Simulation summary

| Compound | System | Functional | Remark | Eel(quartet) − Eel(sextet) [eV] |
|---|---|---|---|---|
| gaseous FeOBr | name: bromooxoiron | r2SCAN-D4//ωB97X-D3(BJ) | the quartet is spin-contaminated, so the true gap may differ much | 0.58 |
| gaseous FeF2(CO)3⁺ | sextet, cation of: tricarbonyldifluoroiron | r2SCAN-D4//ωB97X-D3(BJ) | a ground state's spin is unsure | -0.33 |
| gaseous FeF | name: iron monofluoride | ωB97M-V//ωB97X-D3(BJ) | the quartet is spin-contaminated, so the true gap may differ much; a ground state's spin is unsure | 0.02 |
| gaseous ReS | name: rhenium monosulfide | ωB97M-V//ωB97X-D3(BJ) | a ground state's spin is unsure | 0.11 |